Calculated properties

We ran r2SCAN+rVV10 on KBa$_{4}$O$_{5}$ in #71 and found that its least plasma energy over polarisations is 0.51 eV, its ratio of the second-greatest to the greatest of the three principal plasma energies is 0.20, its share of sunlight that a flat surface absorbs is 75 %, its transmittance of daylight through a film 10 nm thick is 99 %, its plasmonic quality −ε1/ε2 at 633 nm is 0.00 and its reflectance at 633 nm is 29 %.